Calculations on CaThI<sub>4</sub>Br<sub>2</sub> (#5) with rVV10 yield a mean atomic volume of 41.3 Å3/atom.
Calculations on Cu<sub>2</sub>SnTe<sub>3</sub> (#44) (at p = 6 GPa) with DFT-PBEsol yield a minimum optical phonon frequency ω<sub>min</sub> at the Γ point (imaginary modes negative) of 33.32 cm⁻¹.
With HISS, we obtain for Ta2Ni2Sn (Cmmm) a computed band gap of 0.00 eV.
Calculations on Zr<sub>2</sub>ZnC (#194) with DFT-r2SCAN yield a mean atomic volume of 17.1 Å3/atom.
Calculations on Zn<sub>2</sub>Ga<sub>2</sub>Sn (#164) (cell parameters taken from Au<sub>2</sub>Ga<sub>2</sub>Sn) with DFT-HSE06 yield a mean density of states in a window of roughly ±0.2 eV centred on E<sub>F</sub> of 0.382 states/eV per atom.
Calculations on CaScRh<sub>2</sub> (#123) with DFT-PBEsol yield a modulus of rigidity (Hill average) of 43.60 GPa, a VRH Young's modulus of 114.8 GPa, an elastic constant C<sub>11</sub> of 172.6 GPa, an elastic constant C<sub>12</sub> of 72.69 GPa, an elastic constant C<sub>13</sub> of 73.68 GPa and an elastic constant C<sub>33</sub> of 152.8 GPa.
Calculations on Cd<sub>3</sub>Zn<sub>4</sub>O<sub>7</sub> (#160) with HSEsol+SOC yield a computed band gap of 1.20 eV.
Calculations on ZrIr<sub>2</sub>Ga (#139) (cell parameters taken from TiIr<sub>2</sub>Ga) with DFT-PBEsol (remark: without LO-TO splitting) yield a highest-frequency Γ mode without LO–TO splitting of 274 cm⁻¹.
With HSE03, we obtain for ZrNiSi (#12) a mean density of states in a window of roughly ±0.2 eV centred on E<sub>F</sub> of 0.560 states/eV per atom.
With WC, we obtain for L21 TiCo<sub>2</sub>Al a computed band gap of 0.00 eV.
Calculations on TiVS<sub>2</sub>Se<sub>2</sub> (#164) with DFT (LDA) (remark: doubtful) yield a formation energy from the elements of -1.11 eV/atom.
Calculations on FrBiCl<sub>6</sub> (#148) with DFT-r2SCAN (remark: doubtful) yield a hole effective mass (harmonic mean over directions) of 3.518 m₀.
With evGW0@r²SCAN, we obtain for RbSnS<sub>2</sub>F (#11) a computed band gap of 3.90 eV.
With PET-MAD-S 1.6 (machine-learned potential), we obtain for InGa<sub>2</sub>B<sub>2</sub>P<sub>5</sub> (#160) a modulus of rigidity (Hill average) of 59.67 GPa, a VRH Young's modulus of 148.1 GPa, an elastic constant C<sub>11</sub> of 163.5 GPa, an elastic constant C<sub>12</sub> of 50.15 GPa, an elastic constant C<sub>13</sub> of 50.16 GPa and an elastic constant C<sub>33</sub> of 239.9 GPa.
Calculations on K<sub>2</sub>Ca<sub>2</sub>SbBi (#99) with PBEsol+D3(BJ) yield a formation energy from the elements of -0.76 eV/atom.
With MACE-MPA-0 (machine-learned potential), we obtain for Y<sub>2</sub>PtAl<sub>3</sub> (#166) a mean atomic volume of 19.5 Å3/atom.